- Sb_2 on unpassivated Ge(100) p(2×2) (buckled-dimer reconstruction), lowest form found, unreacted with the surface: rev-vdW-DF2 (remark: the same calculation in r2SCAN+rVV10 missed its lab check; a cluster changed between flat and heaped in this method) binding energy per atom against free atoms (positive if bound) 3.17 eV
- a 2-atom Ta cluster on α-cristobalite SiO2(101) with 2.4 OSiMe3 and 2.4 OH per nm², lowest form found, unreacted with the surface: HSE06+D3(BJ)//r²SCAN+rVV10 (remark: the same calculation in r2SCAN+rVV10 missed its lab check; may include a change of the surface itself; an atom lies within the surface; rests on an intact structure that is metastable against reacting with the surface; the flat form isn't level) binding energy per atom against free atoms (positive if bound) 2.94 eV
- a 2-atom Re cluster on Si(100)-(2×1), with one H on each dimer atom, lowest form found, including any reaction with the surface: HSE06+D3(BJ)//r²SCAN+rVV10 (remark: the same calculation in r2SCAN+rVV10 missed its lab check; it reacts with the surface, and a lower structure may well be missing) binding energy per atom against free atoms (positive if bound) 4.86 eV
- Bi2/MoS2 monolayer, freestanding, with 1 in 16 top S atoms vacant, lowest form found, unreacted with the surface: HSE06+D3(BJ)//r²SCAN+rVV10 (remark: the same calculation in r2SCAN+rVV10 missed its lab check; the flat form isn't level) binding energy per atom against free atoms (positive if bound) 2.55 eV
- 5-atom Nb cluster on the β-Si3N4(10-10) surface with NH2 and NH groups at 4.5 and 4.5 per nm², respectively, lowest form found, unreacted with the surface: rev-vdW-DF2 (remark: the same calculation in r2SCAN+rVV10 missed its lab check; rests on an intact structure that is metastable against reacting with the surface; the program warned about an electronic state) binding energy per atom against free atoms (positive if bound) 4.83 eV
- Nb_5/θ-TaN(0001)-Ta (clean surface, Ta-terminated), lowest form found, unreacted with the surface: PBEsol (remark: the same calculation in r2SCAN+rVV10 missed its lab check; the program warned about an electronic state) binding energy per atom against free atoms (positive if bound) 7.31 eV
- a 3-atom Pd cluster on bare InP(110), lowest form found, including any reaction with the surface: r²SCAN+rVV10 (remark: this method missed its lab check; it reacts with the surface, and a lower structure may well be missing) binding energy per atom against free atoms (positive if bound) 4.13 eV
- a 2-atom Sn cluster on Ru(0001), with a full layer of H in fcc hollows, lowest form found, unreacted with the surface: RPBE (remark: the same calculation in r2SCAN+rVV10 missed its lab check) binding energy per atom against free atoms (positive if bound) 2.81 eV